DFT results

At the r2SCAN level, SnSb$_{3}$ (space group R$\bar{3}$m, rhombohedral) shows a density of states within about 0.4 eV of the Fermi level of 0.312 states/eV per atom.

According to PBEsol, a (11$\bar{2}$0) slab of Sc$_{2}$SnN (about 10 Å thick (on the ordered crystal's own axes), with Lu for the outermost Sc) has a mean distance to the nearest neighbour of 2.367 Å, a height between the outermost atoms of 8.329 Å and a distance from a replaced site to the nearest atom of the rest of the film of 2.130 Å.

According to r²SCAN+SOC, Ge substituting for Bi in Ag4BiSb (space group F-43m) (1 in 4) (remark: doubtful: it includes the strain energy of another functional's geometry) has a substitution energy of 0.22 eV.

According to HSE06, MgYPdAg (space group F$\bar{4}$3m, cubic) (remark: doubtful: it includes the strain energy of another functional's geometry) has an energy of formation of -0.60 eV/atom.

According to r²SCAN+rVV10, a freestanding sheet of LaHBr$_{2}$ (space group P6$_{3}$/mmc, hexagonal) (2 layers) has a computed smallest direct gap of 4.403 eV.

At the HSE06+D3(BJ) level, As substituting for Se (site 4 of 5) in Zr2Pt3Se10 (space group P-3m1) (1 in 30) shows a substitution energy of 1.77 eV.

At the r²SCAN+SOC level, ZrNiCuAl (space group P$\bar{6}$m2, hexagonal) shows a density of states within about 0.4 eV of the Fermi level of 0.527 states/eV per atom.

At the HISS level, a trirutile nickel antimonate(100) slab (9.3 Å film) shows an electron affinity of 5.97 eV.